DFT results

Crystal, Space group, Method, Plasma frequency [eV], Rms Fermi velocity [×10⁵ m/s], Resistivity times mean free path [×10⁻¹⁶ Ω m²], Lowest plasma frequency [eV], Highest plasma frequency [eV], Resistivity times mean free path along best axis [×10⁻¹⁶ Ω m²]
MgNi4Sn5, C2/m, r2SCAN, 4.11, 5.75, 17.9, 3.76, 4.31, 16.3